DFT results

aqueous oxidation of the Ge-Ge bond of Ge(GeH3)(SiH3)(OH)-GeH3 (a cluster model of SiGe) by peracetic acid, 3 additional explicit water molecules, 1 M etchant, single-step oxidation by ωB97M-V/SMD//B3LYP-D4 (remark: this method missed its lab check; B3LYP-D4 and ωB97M-V disagree, so the saddle may be misplaced; probably too high, as this functional overestimates saddles with a long O-O bond; ωB97M-V's barriers for Ge and SiGe are far above those from measured etch rates) → Gibbs free energy of activation ΔG‡ at 25 °C for the greatest climb from the reactants or any previously reached minimum 131.6 kJ/mol, decadic logarithm of the Eyring–Polanyi rate per bond in s⁻¹ at 25 °C with etchant at 1 mol dm⁻³ -10.3, decimal logarithm of the second-order Eyring rate coefficient per bond in dm³ mol⁻¹ s⁻¹ at 25 °C and infinite dilution -10.3